1. tetragonal TiAu3Zn2(110) surface (P4/mmm), film 6.5 angstroms in thickness: r²SCAN DOS within ~0.2 eV of E_F 0.505 states/eV per atom, spin polarization ratio near the Fermi energy 26.52 %, largest local magnetic moment (spin contribution) 1.192 Bohr magnetons
2. trigonal NbTi2C3(10-10) surface (P-3m1), film 10.7 angstroms in thickness: r2SCAN+SOC DOS within ~0.2 eV of E_F 0.255 states/eV per atom
3. hexagonal Hf6PtP2 (P-62m): r²SCAN DOS within ~0.2 eV of E_F 0.556 states/eV per atom
4. Ca2Rh2Sb (C2/c), (100) surface, 9.6 Å film: GGA-PBEsol DOS within ~0.2 eV of E_F 0.410 states/eV per atom
5. hexagonal BaAg2(11-20) surface (P6/mmm), film 9.6 angstroms in thickness: GGA-PBEsol (remark: doubtful) DOS within ~0.2 eV of E_F 0.453 states/eV per atom
6. Zr3RuO (Cmcm), (110) surface, 12.6 Å film: r²SCAN DOS within ~0.2 eV of E_F 0.713 states/eV per atom
7. tetragonal Mg2TiAu3(110) surface (P4/mmm), film 4.5 angstroms in thickness: r²SCAN DOS within ~0.2 eV of E_F 0.621 states/eV per atom, spin polarization ratio near the Fermi energy 6.30 %, largest local magnetic moment (spin contribution) 1.372 Bohr magnetons
8. monoclinic Fe2Pt2Pd5(001) surface (C2/m), film 7.8 angstroms in thickness: r²SCAN DOS within ~0.2 eV of E_F 0.727 states/eV per atom, spin polarization ratio near the Fermi energy -41.61 %, largest local magnetic moment (spin contribution) 3.529 Bohr magnetons
9. Cu3Au-type Ni3In(311) surface, film 4.4 angstroms in thickness: HSE06 DOS within ~0.2 eV of E_F 0.344 states/eV per atom, spin polarization ratio near the Fermi energy -4.04 %, largest local magnetic moment (spin contribution) 0.974 Bohr magnetons
10. LaAuGe, (11-20) slab, around 9 Å in thickness, indices relative to the ordered structure's axes, outermost Au exchanged for Cd: GGA-PBEsol DOS within ~0.2 eV of E_F 1.047 states/eV per atom
11. Pt5Cu7 (C2/m), (010) surface, 4.0 Å film: GGA-PBEsol DOS within ~0.2 eV of E_F 0.977 states/eV per atom
12. tetragonal Y5PtAu4(110) surface (P4/mmm), film 5.0 angstroms in thickness: HSE06 DOS within ~0.2 eV of E_F 0.687 states/eV per atom
13. Ti2Mo2Rh (I4/mmm), (110) surface, 6.6 Å film: r2SCAN+SOC DOS within ~0.2 eV of E_F 1.078 states/eV per atom
14. Ti2RhSi2 (P4/mbm), (100) surface, 6.1 Å film: r²SCAN DOS within ~0.2 eV of E_F 0.749 states/eV per atom
15. orthorhombic AgCu5(010) surface (Cmmm), film 16.4 angstroms in thickness: GGA-PBEsol (remark: doubtful) DOS within ~0.2 eV of E_F 0.380 states/eV per atom
16. orthorhombic TaIr5 (Cmmm): BLYP DOS within ~0.2 eV of E_F 0.605 states/eV per atom
17. SrPtIn, (001) film, about 14 Å thick (on the ordered crystal's own axes), with Ni for the outermost Pt: HSE06 DOS within ~0.2 eV of E_F 0.425 states/eV per atom
18. VMnRuZn (F-43m): r2SCAN+rVV10 (remark: doubtful) DOS within ~0.2 eV of E_F 0.630 states/eV per atom, mean Fermi speed 2.917 10⁵ m/s, spin polarization ratio near the Fermi energy -54.80 %, largest local magnetic moment (spin contribution) 3.274 Bohr magnetons
19. MgMnAu2 (P4/mmm), (110) surface, 9.1 Å film: mBEEF DOS within ~0.2 eV of E_F 0.413 states/eV per atom, spin polarization ratio near the Fermi energy -11.56 %, largest local magnetic moment (spin contribution) 4.328 Bohr magnetons
20. HfTi4MoN6 (C2/m), (100) surface, 4.5 Å film: r2SCAN+D3(BJ)-ATM DOS within ~0.2 eV of E_F 0.494 states/eV per atom
21. tetragonal Fe3Co2Pd(110) surface (P4/mmm), film 7.7 angstroms in thickness: r2SCAN+rVV10 DOS within ~0.2 eV of E_F 0.540 states/eV per atom, spin polarization ratio near the Fermi energy -56.14 %, largest local magnetic moment (spin contribution) 3.268 Bohr magnetons
22. monoclinic YNb2O6(010) surface (C2/m), film 3.8 angstroms in thickness: HISS DOS within ~0.2 eV of E_F 0.239 states/eV per atom
23. cubic NaCrF6 (Fm-3m): r²SCAN (remark: doubtful: the run may have ended in a false, metastable or unconverged electronic or spin state) DOS within ~0.2 eV of E_F 0.969 states/eV per atom
24. YFe4Ge2, (100) film, about 7 Å thick, with Sn for the outermost Ge: GGA-PBEsol DOS within ~0.2 eV of E_F 0.957 states/eV per atom, spin polarization ratio near the Fermi energy -19.50 %, largest local magnetic moment (spin contribution) 1.948 Bohr magnetons
25. hexagonal LaCu3Ge2(10-10) surface (P63/mmc), film 7.1 angstroms in thickness: HSE06 DOS within ~0.2 eV of E_F 0.400 states/eV per atom
26. FeCo4Ni4 (I4/mmm), (001) surface, 6.9 Å film: r2SCAN+rVV10 DOS within ~0.2 eV of E_F 1.000 states/eV per atom, spin polarization ratio near the Fermi energy -71.21 %, largest local magnetic moment (spin contribution) 3.277 Bohr magnetons
27. orthorhombic Ti2NbSi6(001) surface (C222), film 13.1 angstroms in thickness: r2SCAN+D3(BJ) DOS within ~0.2 eV of E_F 0.498 states/eV per atom
28. tetragonal Pd5Ni2(100) surface (I4/mmm), film 6.7 angstroms in thickness: r²SCAN DOS within ~0.2 eV of E_F 1.069 states/eV per atom, spin polarization ratio near the Fermi energy -53.83 %, largest local magnetic moment (spin contribution) 1.012 Bohr magnetons
29. Mg6Ir2Rh, (0001) slab, around 8 Å in thickness, indices relative to the ordered structure's axes, outermost Mg exchanged for Hg: r²SCAN DOS within ~0.2 eV of E_F 0.447 states/eV per atom
30. orthorhombic SrCuZn2Ga(100) surface (Imm2), film 8.5 angstroms in thickness: r2SCAN+D3(BJ)-ATM DOS within ~0.2 eV of E_F 0.544 states/eV per atom
31. trigonal MgLaNi2As2 (P-3m1): r2SCAN+rVV10 DOS within ~0.2 eV of E_F 0.481 states/eV per atom
32. ZrIn2Ga (I4/mmm), (100) surface, 8.2 Å film: mTASK DOS within ~0.2 eV of E_F 0.629 states/eV per atom